First-principles data

## monoclinic ordered MgSn0.25Ge2.75Se6 (P2, no. 3)
r2SCAN+rVV10 results
bulk modulus B0: 42 GPa

## triclinic W4Sb(N2)(N3)23 (P1, no. 1), no spin
HSE06+D3 results
crystal density: 2.74 g/cm^3

## cubic Ni3InN(100) slab (Pm-3m, no. 221)
r2SCAN meta-GGA results
remark: on the NiIn side of (100), C nearest to Ni, O to In
kinetic barrier to dissociative adsorption of CO2 gas with the r2SCAN meta-GGA: 0.56 eV

## TaNbC (P21/m), interstitial Cu
r2SCAN meta-GGA results
E_bind (single Cu interstitial): -3.62 eV
partial atomic volume of a single added Cu atom: 14.9 Å³
change in total magnetization of the cell upon insertion of one Cu atom: 0.00 μ_B